Compound; Case; Method; Remark; Result
SiO2/Si(001) stack (structure 3); "O atom (bonded to 2 Si at 1.60 to 1.64 Å with an angle of 149°; 3.0 Å from the defect's centre; 4.2 Å into the amorphous SiO2 from the interface) at interstitial H (charge -1; 4.5 Å into the amorphous SiO2 from the interface) in a stack"; HSE06 ΔSCF; "atoms' shifts narrowly missed their lab check; one small model of the interface"; O 1s chemical shift from the average binding energy in the bulk-like region of the amorphous SiO2 in the absence of the defect -1.14 eV
amorphous SiO2 with a methylated surface, used as a model of SiOCH, having 2.8 Si-CH3 and 1.4 OH per square nanometer; reaction OH* + imidazole → N2C3H3* + H2O, 1.45 nm² cell; ωB97M-V//r²SCAN+rVV10; "r2SCAN+rVV10 missed its lab check on barriers; one patch of a glass that a learned potential made; the slab may have a lower form"; "ETS − EIS, with the adsorbed state as initial state (IS) 2.44 eV; transition-state energy relative to the separated reactants 1.38 eV"